{"compound": "ordered Sn0.125Si0.875C", "space_group": "R3m, #160", "system": "+3% (0001) biaxial strain, out-of-plane dimension fixed", "method": "GGA-PBE", "mean nearest-neighbour distance [angstrom]": 1.919, "shortest bond length from Si to its first coordination sphere [angstrom]": 1.864, "maximum first-shell bond length around silicon [angstrom]": 1.977}
{"compound": "Al4Ga3As7", "space_group": "R3m", "system": "+2.25% shear strain between [1-100] and [0001]", "method": "GGA-PBE", "mean nearest-neighbour distance [angstrom]": 2.477, "shortest bond length from Al to its first coordination sphere [angstrom]": 2.474, "maximum first-shell bond length around aluminum [angstrom]": 2.488}
{"compound": "HfZrNb2O8", "space_group": "Pmm2, #25", "system": "+1% (001) biaxial strain, out-of-plane dimension fixed", "method": "GGA-PBEsol", "mean nearest-neighbour distance [angstrom]": 2.055, "shortest bond length from Nb to its first coordination sphere [angstrom]": 2.027, "maximum first-shell bond length around niobium [angstrom]": 2.386}
{"compound": "TiPtSTe3", "system": "two-dimensional structure, both in-plane lattice constants changed by -1.5%", "method": "GGA-PBEsol", "mean nearest-neighbour distance [angstrom]": 2.526, "thickness between the outermost atoms [angstrom]": 3.496, "shortest bond length from S to its first coordination sphere [angstrom]": 2.352, "maximum first-shell bond length around sulfur [angstrom]": 2.469}
{"compound": "Na2V3S6Te", "space_group": "P-62m", "system": "+1.12% shear strain between [0001] and [1-100]", "method": "r²SCAN", "mean nearest-neighbour distance [angstrom]": 2.447, "shortest bond length from Te to its first coordination sphere [angstrom]": 2.765, "maximum first-shell bond length around tellurium [angstrom]": 2.765}
{"compound": "SiSSe", "space_group": "I212121, #24", "system": "in the unit cell of GeSSe", "method": "GGA-PBE", "mean nearest-neighbour distance [angstrom]": 2.224, "mean Si-site bond distance (CN = 4) [angstrom]": 2.249}
{"compound": "HfZr3S8", "space_group": "P1", "system": "-2.4% uniaxial strain along [100], other dimensions held", "method": "GGA-PBE", "mean nearest-neighbour distance [angstrom]": 2.538, "shortest bond length from Zr to its first coordination sphere [angstrom]": 2.495, "maximum first-shell bond length around zirconium [angstrom]": 2.694}
{"compound": "Sn3SSe5", "space_group": "P3m1, #156", "system": "in the unit cell of Pt3SSe5", "method": "rev-vdW-DF2", "mean nearest-neighbour distance [angstrom]": 2.643, "mean Sn-site bond distance (CN = 6) [angstrom]": 2.648}
{"compound": "In", "space_group": "R-3m, #166", "method": "GGA-PBEsol", "remark": "doubtful", "mean nearest-neighbour distance [angstrom]": 3.139, "unit-cell parameter a [angstrom]": 3.568, "lattice constant c [angstrom]": 7.106, "mean In-site bond distance (CN = 6) [angstrom]": 3.139}
{"compound": "Pb2CaTa3O9", "space_group": "P4/mmm, #123", "system": "+1% (001) biaxial strain, out-of-plane dimension fixed", "method": "GGA-PBEsol", "mean nearest-neighbour distance [angstrom]": 2.174, "shortest bond length from O to its first coordination sphere [angstrom]": 1.973, "maximum first-shell bond length around oxygen [angstrom]": 2.042}
{"compound": "Fe2PtNi5", "space_group": "Pmm2, #25", "system": "uniaxially strained by +3% along [001], zero transverse strain", "method": "GGA-PBEsol", "mean nearest-neighbour distance [angstrom]": 2.503, "shortest bond length from Ni to its first coordination sphere [angstrom]": 2.490, "maximum first-shell bond length around nickel [angstrom]": 2.614}
{"compound": "Pd7Ge2Si2", "space_group": "P3m1, #156", "system": "in the unit cell of Ni7Ge2Si2", "method": "GGA-PBEsol", "mean nearest-neighbour distance [angstrom]": 2.325, "average first-shell bond length around the Pd site [angstrom]": 2.522}
{"compound": "ScIn3Al2N6", "space_group": "P3m1, #156", "system": "uniaxially strained by +4.5% along [0001], zero transverse strain", "method": "GGA-PBEsol", "mean nearest-neighbour distance [angstrom]": 2.038, "shortest bond length from In to its first coordination sphere [angstrom]": 2.133, "maximum first-shell bond length around indium [angstrom]": 2.256}
{"compound": "Mo3SSe3Te2", "system": "sheet, +1% biaxial strain in its plane", "method": "GGA-PBEsol", "mean nearest-neighbour distance [angstrom]": 2.519, "thickness between the outermost atoms [angstrom]": 3.656, "shortest bond length from Te to its first coordination sphere [angstrom]": 2.693, "maximum first-shell bond length around tellurium [angstrom]": 2.714}
{"compound": "TiSi", "space_group": "Cmmm, #65", "system": "+1% (010) biaxial strain, out-of-plane dimension fixed", "method": "GGA-PBEsol", "mean nearest-neighbour distance [angstrom]": 2.650, "shortest bond length from Si to its first coordination sphere [angstrom]": 2.650, "maximum first-shell bond length around silicon [angstrom]": 2.811}
{"compound": "Hf3NbO8", "space_group": "Pmm2, #25", "system": "uniaxially strained by -2.25% along [001], zero transverse strain", "method": "GGA-PBE", "mean nearest-neighbour distance [angstrom]": 2.059, "shortest bond length from Nb to its first coordination sphere [angstrom]": 2.040, "maximum first-shell bond length around niobium [angstrom]": 2.050}